First-principles data

Zr2SiPTe2 (P-4m2) | rev-vdW-DF2 | bulk modulus B 51 GPa
trigonal ordered K<sub>0.5</sub>Li<sub>0.5</sub>BeP (P-3m1, #164) | PBEsol | lowest q = 0 optical phonon frequency ν<sub>opt</sub> (minus sign if imaginary) 110.7 cm-1 | direction-averaged lattice contribution to the thermal conductivity at 300 K 6.209 W m⁻¹ K⁻¹ | in-plane (⊥ c) lattice thermal conductivity at 300 K 8.665 W m⁻¹ K⁻¹ | c-axis phonon thermal conductivity κ<sub>ph</sub> at T = 300 K 1.297 W m⁻¹ K⁻¹ | average lattice thermal conductivity of the isotopically pure crystal at 300 K 6.255 W m⁻¹ K⁻¹
trigonal ordered Cd<sub>0.25</sub>Zn<sub>0.75</sub>Se<sub>0.75</sub>Te<sub>0.25</sub> (P3m1, #156), uniaxially strained by +1.5% along [11-20] | PBEsol+U | strain energy 0.677 meV/atom | uniaxial stress σ (positive in tension) 0.786 GPa
monoclinic ordered In<sub>0.6</sub>Ga<sub>0.4</sub>P<sub>0.4</sub>Sb<sub>0.6</sub> (C2, #5), ε<sub>biax</sub> = +0.8% in the (010) plane | PBEsol | lowest q = 0 optical phonon frequency ν<sub>opt</sub> (minus sign if imaginary) 57.23 cm-1
Co2ZnSn (Fm-3m), +2.4% biaxial strain in the (110) plane, other dimensions held | HSE06 (remark: doubtful) | strain energy 8.267 meV/atom | mean in-plane stress (negative in compression) 3.026 GPa
triclinic ordered MgAg<sub>2</sub>SiSe<sub>2.5</sub>S<sub>1.5</sub> (P1, #1) | PBEsol | electron effective mass 0.16 m₀
orthorhombic Mn<sub>5</sub>Fe (Cmmm, #65) | r2SCAN (remark: doubtful) | atomic volume 13.0 Å³/atom
tetragonal GeSi<sub>2</sub> (I4<sub>1</sub>/amd, #141), uniaxially strained by +2% along [100] | HSE06 | calculated min. direct gap 0.896 eV
rhombohedral La<sub>4</sub>Sc (R-3m, #166), P = 2 GPa | r2SCAN | volumetric change -6.725 %
2H-YCuO<sub>2</sub> | LDA+U | calculated min. direct gap 3.477 eV
cubic In<sub>4</sub>LaY (F-43m, #216) | rSCAN | average DOS within approximately ±0.2 eV of the Fermi level 0.497 states/eV per atom
tetragonal CsHSe (I4mm, #107) | vdW-DF2 | ΔE<sub>f</sub> -0.85 eV per atom [observed: CsHSe (Pm-3m): formation enthalpy -36.7 kcal/mol, or -0.53 eV/atom (298 K)]
trigonal LaAgCdSb<sub>2</sub> (P3m1, #156) | AM05 | calculated band-gap energy 0.22 eV
PN2F5 (P1) | r²SCAN+D3(BJ) (remark: doubtful) | shear modulus (VRH average) 3.01 GPa | Young's modulus E in the Hill approximation 7.72 GPa | ν<sub>H</sub> 0.284
Cd3BeS3Te (P3m1) | r2SCAN (remark: doubtful: the gap is so narrow that the bands may be inverted) | m<sub>h</sub>* (harmonic average over directions) 0.271 m₀
LaSbO4 (I41/a) | PBEsol | elastic constant C<sub>13</sub> 76.12 GPa | elastic constant C<sub>33</sub> 167.0 GPa | elastic constant C<sub>44</sub> 33.62 GPa | ν<sub>H</sub> 0.388 | polycrystalline longitudinal sound velocity 5.014 km/s | S-wave velocity of the polycrystalline material 2.148 km/s